Calculated properties

Crystal  Symmetry  Functional  Reflectivity (450 nm) [%]  Reflectivity (550 nm) [%]  Reflectivity (633 nm) [%]  Reflectivity (650 nm) [%]
Cu₂Au₂In  C2/m, #12  r2SCAN meta-GGA  59  61  72  74
Sc₂ZrPtO  P4/mmm, #123  r2SCAN meta-GGA  47  55  48  49
Zr₃Au₂  P4/mmm, #123  r2SCAN meta-GGA  46  55  60  61
La₂Pt₂Ag₃  C2/m, #12  r2SCAN meta-GGA  41  43  48  48
TiNi₄Ga  C2/m, #12  r2SCAN meta-GGA  59  54  51  51
Hf₃NbO  Pm3̄m, #221  r2SCAN meta-GGA  51  58  56  57
BaRhCuZn  R3m, #160  r2SCAN meta-GGA  52  56  52  52
SrNi₂Ga₃  Cmcm, #63  r2SCAN meta-GGA  45  50  49  49
BaMg6Cd2  P4/mmm  r2SCAN meta-GGA  78  72  74  75
La₃AgZn₂  P4/mmm, #123  r2SCAN meta-GGA  59  58  59  60
La₂Pt₄AuSb₃  P4̄m2, #115  r2SCAN meta-GGA  46  49  50  50
TaWMoCr  F4̄3m, #216  r2SCAN meta-GGA  59  54  55  56